First-principles data

r2SCAN meta-GGA predicts that the (112) Ta₃Ru₄Cu surface (space group Pmmm) has a surface energy of 2.55 J/m2.
r2SCAN meta-GGA gives Bi₅O₂S₅ (space group C2/m) a ratio of the second-greatest to the greatest of the three principal plasma energies of 0.84, a share of sunlight that a flat surface absorbs of 63 %, a transmittance of daylight through a film 200 nm thick of 0.00 %, a plasmonic quality −ε1/ε2 at 555 nm of 0.00, a reflectance at 555 nm of 40 % and a contrast of the reflectance between polarisations at 555 nm of 13 points.
r2SCAN meta-GGA predicts that Tl₂Cr₃Te₆ (space group C2/m) has a calculated band gap of 0.00 eV.
GIPAW in r2SCAN-L, on the structure from r2SCAN gives MgCdGe₂P₄ (space group I4̄) a shift of ²⁵Mg of 68.0 ppm.
HSE06, on the structure from r2SCAN+rVV10, of the electrons alone, at long wavelengths predicts that CsSb₂S₄ (space group P1̄) has a birefringence in HSE06 of 0.488 and a refractive index in HSE06 of 2.576.
r2SCAN's bands fitted to HSE06's (with spin-orbit coupling) predicts that arsenopyrite-type FeAsTe has a band gap of the bands used, in HSE06 with spin-orbit coupling of 1.47 eV.
r2SCAN meta-GGA predicts that ThAu2Si2 (space group I4/mmm) has a shear modulus of 53 GPa and a Young's modulus of 140 GPa.
HSE06 hybrid DFT gives SrNb₂O₄ (space group Pbcm) a net moment of 0.00 μB/atom.
r2SCAN meta-GGA gives ZrWRe (space group Imma) a volume of 17.9 Å³/atom.
Boltzmann equation in r2SCAN+rVV10 predicts that MgGa₂SnAs₄ (space group I4̄2m) has a share of the lattice thermal conductivity that is tunnelling between modes at 300 K by the Boltzmann equation in r2SCAN of 0.53 %, a ratio of the best direction's lattice thermal conductivity to the worst's at 300 K by the Boltzmann equation in r2SCAN of 1.07, a lattice thermal conductivity in its worst direction at 300 K by the Boltzmann equation in r2SCAN of 15.33 W/(m K), a mean width of the phonons, as a share of their frequency, at 300 K by the Boltzmann equation in r2SCAN of 0.66 % and a mean lattice thermal conductivity in r2SCAN with dispersion forces at 300 K of 16.0 W/(m K).
r2SCAN+rVV10 gives Pd₅Cd₃ (space group I4/mmm) a density of 11.19 g/cm³, an energy above competing phases of -1 meV/atom, a cohesive energy of 3.68 eV/atom and a states at Fermi level of 0.18 per eV per atom.
Boltzmann equation in r2SCAN predicts that CdAlBiTe (space group R3m) has a ratio of the best direction's lattice thermal conductivity to the worst's at 300 K by the Boltzmann equation in r2SCAN of 1.15, a lattice thermal conductivity in its worst direction at 300 K by the Boltzmann equation in r2SCAN of 6.11 W/(m K), a mean width of the phonons, as a share of their frequency, in r2SCAN at 300 K of 1.1 % and a mean lattice thermal conductivity at 300 K by the Boltzmann equation in r2SCAN of 6.73 W/(m K).
r2SCAN meta-GGA predicts that TaAu3 (space group I4/mmm) has a volume of 17.2 Å³/atom.
r2SCAN meta-GGA predicts that Sm2O2S (space group P-3m1) (remark: 4f levels left out) has a calculated band gap of 3.25 eV.
When CdS (F-43m) is measured, the band gap is 2.42 eV (sphalerite, 298 K). HSE06 hybrid DFT gives zinc-blende CdS a calculated least direct gap of 2.11 eV.
r2SCAN meta-GGA predicts that the (12-1) surface of La4Se7S (space group P1) (remark: may be polar) has a surface energy of 0.61 J/m2.
Experiment gives Mn (α, I-43m) a bulk modulus of 120 GPa. r2SCAN meta-GGA predicts that Mn (space group Im3̄m) has a bulk modulus of 80 GPa.
Boltzmann equation in r2SCAN predicts that CaAl2O4 (space group P63) has a share of the lattice thermal conductivity that is tunnelling between modes at 300 K by the Boltzmann equation in r2SCAN of 33.06 %, a mean width of the phonons, as a share of their frequency, at 300 K by the Boltzmann equation in r2SCAN of 2.31 % and a mean lattice thermal conductivity in r2SCAN at 300 K of 2.48 W/(m K).
at 0 K, r2SCAN+rVV10 predicts that ordered Mg₀.₇₅Hg₀.₂₅Te (space group P4̄3m) has a largest clamped Pockels coefficient r of 7.37 pm/V, a largest clamped n³r of 116.2 pm/V and a clamped n³r over the permittivity along the field in the best direction of 11.65 pm/V.
r2SCAN+rVV10 predicts that InNb₃O₉ (space group P2₁) has a largest acousto-optic figure of merit for longitudinal sound of 26.51 10⁻¹⁵ s³/kg, a largest Brillouin figure n⁷p²/ρv of 963.2 10⁻⁹ m² s/kg, a change of the mean refractive index with pressure of 4.53 10⁻³ per GPa and a largest stress-optic coefficient of 18.5 per TPa.
r2SCAN meta-GGA predicts that Zr5N4 (space group I4/m) has a density of 7.02 g/cm³, an energy above competing phases of 5 meV/atom, a cohesive energy of 7.04 eV/atom and a states at Fermi level of 0.51 per eV per atom.
derived from HSE06, and from the Bethe-Salpeter equation (on r2SCAN's bands, from G0W0's gap), with any spin-orbit correction predicts that calcium-ferrite-type CaGa₂O₄ (space group Pnma) has a photon energy of the first bright exciton, with its try's spin-orbit shift of 5.60 eV.
HSE06 hybrid DFT gives CdIn₂GeN₄ (space group I4̄2m) a calculated least direct gap of 1.15 eV and a calculated band gap with spin-orbit coupling of 1.16 eV.
Boltzmann equation in r2SCAN+U gives α-Mg2V2O7 (space group P21/c) a share of the lattice thermal conductivity that is tunnelling between modes at 300 K by the Boltzmann equation in r2SCAN+U of 8.93 %, a ratio of the best direction's lattice thermal conductivity to the worst's at 300 K by the Boltzmann equation in r2SCAN+U of 1.21, a lattice thermal conductivity in its worst direction at 300 K by the Boltzmann equation in r2SCAN+U of 6.12 W/(m K), a mean width of the phonons, as a share of their frequency, at 300 K by the Boltzmann equation in r2SCAN+U of 1.43 % and a mean lattice thermal conductivity in r2SCAN+U at 300 K of 6.96 W/(m K).
r2SCAN meta-GGA gives VFe14Ge (space group Cmmm) a bulk modulus of 161 GPa.
Boltzmann equation in r2SCAN, with Te's mass set to 300 predicts that Y₂GaTe (space group R3̄m) (temperature: 300, mass of: Te, mass: 300.0) has a mean width of the phonons, as a share of their frequency, at 300 K by the Boltzmann equation in r2SCAN, with one element's mass changed of 1.39 %, a share of the lattice thermal conductivity that is tunnelling between modes at 300 K by the Boltzmann equation in r2SCAN, with one element's mass changed of 1.81 %, a share of the heat-carrying phonons' scattering that is by four-phonon collisions at 300 K by the Boltzmann equation in r2SCAN, with one element's mass changed of 4.7 % and a free path beyond which half of the heat is carried at 300 K by the Boltzmann equation in r2SCAN, with one element's mass changed of 21.1 nm.
HSE06 hybrid DFT predicts that CdGaSbTe (space group R3m) has a lattice thermal conductivity along a at 300 K by the Boltzmann equation in HSE06 of 8.85 W/(m K), a lattice thermal conductivity along b at 300 K by the Boltzmann equation in HSE06 of 8.85 W/(m K), a lattice thermal conductivity along c at 300 K by the Boltzmann equation in HSE06 of 6.79 W/(m K), a free path beyond which half of the heat is carried at 300 K by the Boltzmann equation in HSE06 of 67.9 nm, a mean lattice thermal conductivity with one isotope of each element at 300 K by the Boltzmann equation in HSE06 of 8.35 W/(m K) and a share of the heat-carrying phonons' scattering that is by four-phonon collisions at 300 K by the Boltzmann equation in HSE06 of 17.2 %.
derived from AMSET without the carriers' screening of phonons (r2SCAN's bands fitted to HSE06's, with spin-orbit coupling), and from the phonons' Boltzmann equation (r2SCAN+rVV10) predicts that Sn₂P₂Se₆ (space group P2₁/c) has a peak figure of merit with holes at 600 K for the lattice scaled from 300 K of 0.59.
r2SCAN meta-GGA gives Fe₉Co₇ (space group Pm3̄m) a largest atomic moment of 3.04 μB, a magnetisation of 2.47 T, a size of the spin polarisation at Fermi level of 27 % and a lead of parallel spins over the best other order of 115 meV per magnetic atom.
G₀W₀@r2SCAN, with spin-orbit coupling where it matters, averaged at 300 K, over all directions gives Cd2Ge3O8 (space group P4332) a mean hole mass by G0W0 of 4.77 mₑ.
PBEsol with the coupling to phonons predicts that ScMoSi (space group Pnma) has a Sommerfeld coefficient γ of 5.45 mJ/(mol K²).
HSE06 with independent particles, at long wavelengths predicts that NaTl2MoF6 (space group Fm-3m) has a long-wave birefringence by independent particles on HSE06's bands of 0.000 and a long-wave refractive index by independent particles on HSE06's bands of 1.73.